First-principles data

Task: estimate the r2SCAN meta-GGA result for vanadium at the titanium position in C54 titanium disilicide (V doping level: 12.5%).
Answer: DOS near E_F (about ±0.4 eV) 0.307 states/eV per atom

Q: What does DFT (PBEsol) give for neutral antisite indium on the scandium sublattice (site 2 of 2) in ordered Sc₀.₆In₀.₄N in Immm, orthorhombic (30-atom host supercell, chemical potentials taken from the elemental phases)?
A: The formation energy E_f is 4.75 eV.

Q: What does DFT-LDA give for a (100) slab of TiSiO₄ (titanium orthosilicate) in Cmmm, orthorhombic (slab thickness = 6.2 Å)?
A: The E_surf is 0.86 J/m².

In experiments on VSi2 (P6222), the work function is 3.2 eV (298 K).
Task: estimate the PW91 result for a (0001)-oriented hexagonal vanadium disilicide surface (slab thickness = 8.5 Å).
Answer: work function φ 4.17 eV